{"compound": "amorphous ternary oxide containing gallium and zinc in a mole ratio of 1 to 1", "system": "O atom (bonded to 2 Ga and 1 Zn at 1.85 to 1.97 Å), defect-free quenched configuration #4", "method": "LAK on r²SCAN geometries", "remark": "such values missed their lab check; a learned potential made the glass", "C_Q(¹⁷O) [MHz]": 4.36}
{"compound": "amorphous In-Ga-Zn oxide (In:Ga:Zn = 2:1:3)", "system": "O atom (bonded to 2 In and 2 Zn; 3.69 Å from the defect) at interstitial H (charge -1; as a hydroxyl; nearest metals Zn at 2.1 Å, Zn at 2.3 Å, Zn at 2.4 Å, In at 2.5 Å and In at 2.7 Å)", "method": "LAK on r²SCAN geometries", "remark": "such values missed their lab check; a learned potential made the glass; the structure isn't a minimum in HSE06; metals trap two of the electrons, and in HSE06 such forms are almost never as stable as charge +1; includes a lasting rearrangement of the glass", "C_Q(¹⁷O) [MHz]": 3.31}
{"compound": "amorphous Ga-Zn oxide (Ga:Zn = 2:1)", "system": "O atom (bonded to 1 Ga and 2 Zn; 2.95 Å from the defect) at an O vacancy (charge +2; the missing O was bonded to 2 Ga and 2 Zn; nearest metals Ga at 2.2 Å, Zn at 2.4 Å, Ga at 2.4 Å, Zn at 2.7 Å and Zn at 2.8 Å)", "method": "LAK on r²SCAN geometries", "remark": "such values missed their lab check; a learned potential made the glass", "C_Q(¹⁷O) [MHz]": 4.07}
{"compound": "amorphous ternary oxide containing gallium and zinc in a mole ratio of 1 to 2", "system": "O atom (bonded to 4 Zn; 2.86 Å from the defect) at interstitial H (charge -1; as a hydroxyl; nearest metals Zn at 2.4 Å, Zn at 2.4 Å, Ga at 2.5 Å, Zn at 2.9 Å and Zn at 3.1 Å)", "method": "HSE06 on r²SCAN geometries", "remark": "such values missed their lab check; a learned potential made the glass; metals trap two of the electrons, and in HSE06 such forms are almost never as stable as charge +1; includes a lasting rearrangement of the glass", "C_Q(¹⁷O) [MHz]": -1.39}
{"compound": "amorphous phase of In-Ga-Zn-O with 3:1:1 cation stoichiometry", "system": "O atom (bonded to 3 In and 1 Zn; 3.79 Å from the defect) at an O vacancy (charge 0; the missing O was bonded to 3 In and 1 Zn; nearest metals In at 1.8 Å, In at 2.1 Å, Zn at 2.4 Å, In at 2.4 Å and Ga at 2.9 Å)", "method": "r²SCAN", "remark": "such values missed their lab check; a learned potential made the glass", "C_Q(¹⁷O) [MHz]": 1.61, "electric field gradient asymmetry parameter": 0.50}
{"compound": "amorphous ternary oxide containing indium and gallium in a mole ratio of 2 to 1", "system": "O atom (bonded to 2 In and 1 Ga; 2.89 Å from the defect) at interstitial H (charge -1; as a hydroxyl; nearest metals Ga at 2.5 Å, In at 2.6 Å, In at 2.7 Å, Ga at 2.8 Å and In at 3.5 Å)", "method": "LAK on r²SCAN geometries", "remark": "such values missed their lab check; a learned potential made the glass; it may ionize in a larger cell; metals trap two of the electrons, and in HSE06 such forms are almost never as stable as charge +1", "C_Q(¹⁷O) [MHz]": 5.50}
{"compound": "amorphous ternary oxide containing indium and gallium in a mole ratio of 3 to 1", "system": "O atom (bonded to 4 In; to 3 In without the defect; 2.77 Å from the defect) at an O vacancy with one H 2.3 Å away (charge -1; as H on metal; the missing O was bonded to 3 In; the metals nearest to the vacant site are In at 1.3 Å, In at 2.0 Å, In at 2.5 Å, In at 3.7 Å and In at 3.8 Å)", "method": "LAK on r²SCAN geometries", "remark": "such values missed their lab check; a learned potential made the glass; the structure isn't a minimum in HSE06; it may ionize in a larger cell; metals trap two of the electrons, and in HSE06 such forms are almost never as stable as charge +1", "C_Q(¹⁷O) [MHz]": 1.53}
{"compound": "amorphous In-Ga-Zn oxide (In:Ga:Zn = 5:1:6)", "system": "O atom (bonded to 2 In and 1 Ga; 3.45 Å from the defect) at interstitial H (charge -1; as a hydroxyl; nearest metals Zn at 2.6 Å, In at 2.7 Å, Ga at 2.8 Å, Zn at 2.8 Å and In at 2.8 Å)", "method": "LAK on r²SCAN geometries", "remark": "such values missed their lab check; a learned potential made the glass; it may ionize in a larger cell; metals trap two of the electrons, and in HSE06 such forms are almost never as stable as charge +1", "C_Q(¹⁷O) [MHz]": 6.14}
{"compound": "amorphous ternary oxide containing indium and zinc in a mole ratio of 1 to 1", "system": "O atom (bonded to 4 In; 3.45 Å from the defect) at an O vacancy with one H 4.1 Å away (charge -1; as H on metal; the missing O was bonded to 2 In and 2 Zn; the metals nearest to the vacant site are Zn at 1.6 Å, In at 1.8 Å, In at 2.5 Å, In at 3.1 Å and Zn at 3.3 Å)", "method": "HSE06 on r²SCAN geometries", "remark": "such values missed their lab check; a learned potential made the glass; metals trap two of the electrons, and in HSE06 such forms are almost never as stable as charge +1", "C_Q(¹⁷O) [MHz]": -3.21}
{"compound": "amorphous ternary oxide containing indium and zinc in a mole ratio of 1 to 3", "system": "O atom (bonded to 4 Zn; 3.29 Å from the defect) at an O vacancy holding one H (charge +1; as H on metal; the missing O was bonded to 4 Zn; nearest metals Zn at 1.9 Å, Zn at 2.0 Å, Zn at 2.0 Å, Zn at 3.0 Å and Zn at 3.5 Å)", "method": "HSE06 on r²SCAN geometries", "remark": "such values missed their lab check; a learned potential made the glass", "C_Q(¹⁷O) [MHz]": 1.45}
{"compound": "amorphous ternary oxide containing indium and zinc in a mole ratio of 1 to 2", "system": "O atom (bonded to 1 In and 3 Zn; 1.79 Å from the defect) at an O vacancy (charge +2; the missing O was bonded to 1 In and 3 Zn; nearest metals Zn at 1.6 Å, Zn at 2.2 Å, Zn at 2.2 Å, In at 3.2 Å and In at 3.3 Å)", "method": "r²SCAN", "remark": "such values missed their lab check; a learned potential made the glass; includes a lasting rearrangement of the glass", "C_Q(¹⁷O) [MHz]": -2.79, "electric field gradient asymmetry parameter": 0.28}
{"compound": "amorphous ternary oxide containing gallium and zinc in a mole ratio of 5 to 1", "system": "O atom (bonded to 2 Ga and 1 Zn at 1.84 to 2.03 Å), defect-free quenched configuration #8", "method": "LAK on r²SCAN geometries", "remark": "such values missed their lab check; a learned potential made the glass", "C_Q(¹⁷O) [MHz]": 4.80}
{"compound": "amorphous phase of In-Ga-Zn-O with 5:1:3 cation stoichiometry", "system": "O atom (bonded to 1 In, 1 Ga and 2 Zn; 2.81 Å from the defect) at an O vacancy with one H 2.5 Å away (charge -1; as H on metal; the missing O was bonded to 2 In, 1 Ga and 1 Zn; the metals nearest to the vacant site are In at 1.8 Å, In at 1.9 Å, In at 2.7 Å, In at 3.3 Å and Ga at 3.6 Å)", "method": "HSE06 on r²SCAN geometries", "remark": "such values missed their lab check; a learned potential made the glass; it may ionize in a larger cell; metals trap two of the electrons, and in HSE06 such forms are almost never as stable as charge +1; the sign means little, as η is near 1", "C_Q(¹⁷O) [MHz]": -2.42}
{"compound": "amorphous phase of In-Ga-Zn-O with 1:1:2 cation stoichiometry", "system": "O atom (bonded to 2 In and 2 Zn; 2.52 Å from the defect) at an O vacancy holding one H (charge -1; as H on metal; the missing O was bonded to 1 In and 3 Zn; nearest metals Zn at 1.7 Å, In at 1.8 Å, Zn at 2.2 Å, Zn at 2.5 Å and Zn at 3.5 Å)", "method": "HSE06 on r²SCAN geometries", "remark": "such values missed their lab check; a learned potential made the glass; it may ionize in a larger cell; metals trap two of the electrons, and in HSE06 such forms are almost never as stable as charge +1", "C_Q(¹⁷O) [MHz]": 2.98}
{"compound": "amorphous In2O3", "system": "O atom (neighbours In at 2.06 Å (which has 5 O), In at 2.08 Å (5 O), In at 2.08 Å (5 O); 2.52 Å from the defect) at an O vacancy (charge +2; the missing O was bonded to 4 In; nearest metals In at 2.4 Å, In at 2.4 Å, In at 2.4 Å, In at 2.5 Å and In at 3.1 Å)", "method": "HSE06 on r²SCAN geometries", "remark": "such values missed their lab check; a learned potential made the glass", "C_Q(¹⁷O) [MHz]": 4.38, "electric field gradient asymmetry parameter": 0.44}
{"compound": "amorphous In-Ga-Zn oxide (In:Ga:Zn = 1:2:1)", "system": "O atom (bonded to 1 In and 2 Ga at 1.81 to 2.18 Å), defect-free, quenched sample 6", "method": "r²SCAN with semicore states", "remark": "such values missed their lab check; a learned potential made the glass", "C_Q(¹⁷O) [MHz]": 4.82}
{"compound": "amorphous phase of In-Ga-Zn-O with 2:3:1 cation stoichiometry", "system": "O atom (bonded to 1 In and 2 Ga; 3.06 Å from the defect) at an O vacancy (charge 0; the missing O was bonded to 2 In, 1 Ga and 1 Zn; nearest metals Zn at 1.6 Å, Ga at 1.7 Å, In at 2.4 Å, In at 2.6 Å and In at 3.5 Å)", "method": "r²SCAN", "remark": "such values missed their lab check; a learned potential made the glass", "C_Q(¹⁷O) [MHz]": 4.64, "electric field gradient asymmetry parameter": 0.32}
{"compound": "amorphous ternary oxide containing indium and gallium in a mole ratio of 1 to 2", "system": "O atom (bonded to 2 In and 2 Ga; 3.91 Å from the defect) at interstitial H (charge -1; as a hydroxyl; nearest metals Ga at 2.4 Å, Ga at 2.5 Å, Ga at 2.7 Å, Ga at 2.8 Å and In at 3.2 Å)", "method": "HSE06 on r²SCAN geometries", "remark": "such values missed their lab check; a learned potential made the glass; it may ionize in a larger cell; metals trap two of the electrons, and in HSE06 such forms are almost never as stable as charge +1", "C_Q(¹⁷O) [MHz]": 2.70}
{"compound": "InGaZnO4 quenched into the amorphous state at 270 K ps⁻¹", "system": "O atom (bonded to 1 In, 1 Ga and 2 Zn; 3.86 Å from the defect) at an O vacancy with one H 2.3 Å away (charge -1; as H on metal; the missing O was bonded to 2 In and 2 Zn; the metals nearest to the vacant site are Zn at 1.6 Å, In at 1.8 Å, Zn at 1.9 Å, In at 2.3 Å and Ga at 3.4 Å)", "method": "r²SCAN", "remark": "such values missed their lab check; a learned potential made the glass; it may ionize in a larger cell; metals trap two of the electrons, and in HSE06 such forms are almost never as stable as charge +1", "C_Q(¹⁷O) [MHz]": -1.45, "electric field gradient asymmetry parameter": 0.62}
{"compound": "amorphous Ga2O3", "system": "O atom (bonded to 3 Ga; 2.45 Å from the defect) (the lower in coupling of 2 such) at an O vacancy holding two H (charge 0; as two H on metals; the missing O was bonded to 3 Ga; nearest metals Ga at 1.9 Å, Ga at 2.2 Å, Ga at 2.6 Å, Ga at 2.7 Å and Ga at 2.9 Å)", "method": "LAK on r²SCAN geometries", "remark": "such values missed their lab check; a learned potential made the glass", "C_Q(¹⁷O) [MHz]": 4.79}
{"compound": "amorphous ternary oxide containing indium and gallium in a mole ratio of 1 to 1", "system": "O atom (bonded to 4 Ga; 2.84 Å from the defect) at an O vacancy holding one H (charge +1; as H on metal; the missing O was bonded to 1 In and 2 Ga; nearest metals Ga at 1.9 Å, Ga at 1.9 Å, In at 2.4 Å, In at 3.4 Å and Ga at 3.5 Å)", "method": "r²SCAN", "remark": "such values missed their lab check; a learned potential made the glass", "C_Q(¹⁷O) [MHz]": 3.96, "electric field gradient asymmetry parameter": 0.62}
{"compound": "amorphous ternary oxide containing indium and gallium in a mole ratio of 1 to 5", "system": "O atom (bonded to 3 Ga; 3.66 Å from the defect) at interstitial H (charge -1; as a hydroxyl; nearest metals Ga at 2.6 Å, In at 2.7 Å, Ga at 2.8 Å, Ga at 3.1 Å and Ga at 3.2 Å)", "method": "HSE06 on r²SCAN geometries", "remark": "such values missed their lab check; a learned potential made the glass; metals trap two of the electrons, and in HSE06 such forms are almost never as stable as charge +1; includes a lasting rearrangement of the glass", "C_Q(¹⁷O) [MHz]": 5.64}
{"compound": "amorphous ternary oxide containing indium and zinc in a mole ratio of 2 to 1", "system": "O atom (bonded to 3 In and 1 Zn; 2.68 Å from the defect) (the higher in coupling of 2 such) at an O vacancy holding two H (charge 0; as two H on metals; the missing O was bonded to 4 In; nearest metals In at 1.9 Å, In at 2.1 Å, In at 2.4 Å, In at 2.6 Å and In at 3.4 Å)", "method": "LAK on r²SCAN geometries", "remark": "such values missed their lab check; a learned potential made the glass", "C_Q(¹⁷O) [MHz]": 4.46}
{"compound": "amorphous Ga-Zn oxide (Ga:Zn = 1:5)", "system": "O atom (bonded to 4 Zn; 3.66 Å from the defect) at an O vacancy with one H 2.3 Å away (charge -1; as H on metal; the missing O was bonded to 1 Ga and 3 Zn; the metals nearest to the vacant site are Zn at 1.3 Å, Ga at 1.5 Å, Zn at 2.0 Å, Zn at 2.4 Å and Zn at 3.5 Å)", "method": "HSE06 on r²SCAN geometries", "remark": "such values missed their lab check; a learned potential made the glass; metals trap two of the electrons, and in HSE06 such forms are almost never as stable as charge +1", "C_Q(¹⁷O) [MHz]": 2.43}